Calculated properties

crystal	space group	method	result
K2HgSnTe4	I-42m	the study of doping limits (r²SCAN+rVV10, against HSE06's band edges)	n-type doping limit below the conduction band minimum -0.49 eV; p-type dopability limit above the valence band edge 0.25 eV
Bi2SnTe4	No. 166	the study of doping limits (r²SCAN+rVV10, against HSE06's band edges)	n-type doping limit below the conduction band minimum 0.29 eV; p-type dopability limit above the valence band edge 0.04 eV
wurtzite-derived Zn2PN3	-	the study of doping limits (r²SCAN, against HSE06's band edges)	n-type doping limit below the conduction band minimum 0.74 eV; p-type dopability limit above the valence band edge 0.47 eV; doping limit (lesser of n-type and p-type) 0.47 eV
Ba2(CN2)I2	No. 12	the study of doping limits (r²SCAN, against HSE06's band edges)	n-type doping limit below the conduction band minimum 0.38 eV; p-type dopability limit above the valence band edge 2.22 eV